Al on Ti's site in a stack of monoclinic HfO2(001) between TiN(111) electrodes (in the electrode's outer plane at interface 1, at a site bonded to 1 Hf + 3 N + 1 O, 6.3×10¹³ per cm²) was studied in DFT-HSE06 (remark: one site in one model; far spins add noise; a hybrid's energy for a metal is a doubtful reference; not checked against measurements), where its defect formation energy with E_F at the electrode's Fermi level, referenced to bulk fcc Al and hcp Ti equals 1.34 eV.